{"compound": "VOF", "space_group": "P2₁/c", "method": "r2SCAN+U shifted to the HSE06 gap", "refractive index at 589 nm in a direction 12° from the a axis": 2.09, "principal refractive index at 589 nm (axis inclined 15° to c)": 2.45, "refractive index at 589 nm for light polarized along b": 2.59}
{"compound": "V₇Co", "space_group": "I4/mmm", "method": "DFT (r2SCAN)", "unscreened free-carrier plasma energy ħω_p [eV]": 4.66, "minimum unscreened plasma energy over polarizations [eV]": 3.65, "lowest bulk plasmon energy [eV]": 11.13, "−Re(ε)/Im(ε) at a wavelength of 633 nm": 0.28, "solar absorptance of an opaque sample [%]": 34, "daylight transmittance of a 10 nm film [%]": 19}
{"compound": "Sc₅MgAs₆", "space_group": "C2/m", "method": "DFT (r2SCAN)", "reflectance trough wavelength [nm]": 530, "reflectance R(λ_dip) [%]": 36}
{"compound": "Li₄Mn₃FeO₈", "space_group": "R-3m", "method": "r2SCAN+U", "effective mass of electrons [m₀]": 3.40}
{"compound": "YScZn₁₀", "space_group": "Pmmm", "method": "DFT (r2SCAN)", "reflectivity (450 nm) [%]": 52, "reflectivity (550 nm) [%]": 53, "reflectivity (633 nm) [%]": 52, "reflectivity (650 nm) [%]": 52}
{"compound": "SrCa₂Al₆", "space_group": "P6/mmm", "method": "DFT (r2SCAN)", "mean Bader basin volume V_Bader of Sr [Å3]": 19.2, "mean Bader basin volume V_Bader of Ca [Å3]": 15.0, "mean Bader basin volume V_Bader of Al [Å3]": 28.1}
{"compound": "LaCo₂Ga₂B", "space_group": "P4/mmm", "method": "DFT (r2SCAN)", "cell volume per atom [Å³ per atom]": 15.1}
{"compound": "NbCoNiRu", "space_group": "Pmmm", "method": "DFT (r2SCAN)", "on-site magnetic moment m_Nb [μB]": -0.24, "on-site magnetic moment m_Co [μB]": 1.50, "on-site magnetic moment m_Ni [μB]": 0.09, "on-site magnetic moment m_Ru [μB]": 0.36}